Calculated properties

thermal ALD of Ni2Al3 on Al-terminated Ni2Al3(10-11) from Ni(dmap)2, then AlH(CH3)2, doses: 10 Pa for 2 s then 100 Pa for 10 s, with 5 s purges, dmap: 1-dimethylamino-2-propoxide | a mean-field microkinetic model on r2SCAN+rVV10//rev-vdW-DF2 (worse than guessing on published processes) (remark: this model missed its lab check; growth from the precursor alone may be false; the precursor already loosens a ligand as it lands; the model has no sink for the precursor's carbon, so any that stays limits growth; saturation is unsure, as dense layers rebuild the surface; the cycles deposit an excess of the co-reactant's metal, off the film's composition, with solid AlN favoured; the co-reactant alone keeps depositing its own metal) | net Al growth per cycle at 200 °C 4300 atoms/nm² | net Ni growth per cycle at 200 °C 3.5 atoms/nm²
thermal ALD of CuAl2 on Al/Cu-terminated θ-CuAl2(101) from Cu(P(CH3)3)Cp, then Al(N(CH3)2)3, then H2, doses: 10 Pa for 2 s then 100 Pa for 10 s then 100 Pa for 10 s, with 5 s purges | a mean-field microkinetic model on optB88-vdW//rev-vdW-DF2 (worse than guessing on published processes) (remark: this model missed its lab check; the precursor already loosens a ligand as it lands; the model has no sink for the precursor's carbon, so any that stays limits growth; saturation is unsure, as dense layers rebuild the surface; self-limited growth, off the film's composition, with solid C favoured) | net Al growth per cycle at 200 °C 0.00 atoms/nm² | net Cu growth per cycle at 200 °C 0.74 atoms/nm²